Simulation summary

orthorhombic Co<sub>3</sub>Ni<sub>3</sub>Cu<sub>2</sub> (space group Pmm2, #25), biaxially strained by +2% in the (100) plane; PET-OMat-S (machine-learned potential); E(ε) − E(0) 9.184 meV per atom; average in-plane stress (tensile positive) 6.486 GPa
Al4P3As (space group P-4m2), +2.25% biaxial strain in the (001) plane; GW (G0W0 from PBEsol); calculated minimum direct energy gap 1.935 eV
ZrTi3O8 (space group P-4m2), -1.5% uniaxial strain along [110]; PBEsol; E(ε) − E(0) 1.310 meV per atom; uniaxial stress σ (positive in tension) -2.212 GPa
trigonal ordered Hg<sub>0.5</sub>Zn<sub>0.5</sub>Se (space group P3m1, #156), same cell size and shape as HgZnS<sub>2</sub>; HSE03; calculated minimum direct energy gap 0.994 eV
rhombohedral LiBiO<sub>3</sub> (lithium bismuthate) (space group R-3, #148); PBEsol; ε<sub>s</sub> 14.2
tetragonal BaIrAgIn<sub>2</sub> (space group I4mm, #107); PBEsol; average volume per atom 24.4 Å^3/atom
InS (indium monosulfide), free-standing 2D crystal, uniaxially strained in-plane by +1.5%, normal to a shortest lattice vector, remaining dimensions unchanged; HSE06@PBE; calculated minimum direct energy gap 2.755 eV
monoclinic Bi<sub>2</sub>RuFeO<sub>6</sub> (space group C2/m, #12), pressure: 1.5 GPa; r2SCAN; d<sub>max</sub> from Bi to its first coordination shell 2.181 angstrom; relative volume change -1.094 %
orthorhombic Tb<sub>2</sub>Ni<sub>3</sub>Zn<sub>4</sub>Ga<sub>5</sub> (space group Cmcm, #63); PBE; enthalpy of formation -0.45 eV atom⁻¹
rhombohedral CdHg<sub>6</sub>Se<sub>3</sub>Te<sub>4</sub> (space group R3m, #160); r2SCAN; enthalpy of formation -0.25 eV atom⁻¹
trigonal Zn<sub>2</sub>NiO<sub>3</sub> (space group P-3m1, #164); HSE06; calculated E<sub>g</sub> 2.81 eV
RuCu (space group R-3m); PET-OMAD-S (machine-learned potential); average volume per atom 12.6 Å^3/atom